Crystal & Symmetry & Theory & Mean bond length between the K site and its 14 nearest neighbours [angstrom] \\
\hline
CsKLiSb (cesium potassium lithium antimonide) & P2₁/m & PBEsol & 4.006 \\